First-principles data

Compound & System & Method & Remark & Calculated mean energy of the second-lowest majority-spin Mn d level in the gap (above the valence band edge) [eV] & Calculated bottom of the second-lowest majority-spin Mn d level in the gap (above the valence band edge) [eV] & Calculated top of the second-lowest majority-spin Mn d level in the gap (above the valence band edge) [eV] & Filling of the second-lowest majority-spin Mn d level in the gap [%] & Share on Mn of the second-lowest majority-spin Mn d level in the gap [%] \\
\hline
beta-Ga$_2$O$_3$ (C2/m) containing 3.2×10²¹ manganese atoms per cubic centimeter in place of 8.33% of its gallium atoms & periodic array of neutral dopants, site beside 6 O, at the undoped r2SCAN lattice, site symmetry m, no spin-orbit coupling & LAK on r2SCAN geometries & not checked against measurements; another form is close in energy, and other methods may prefer it & 2.82 & 2.62 & 2.92 & 0.0 & 66 \\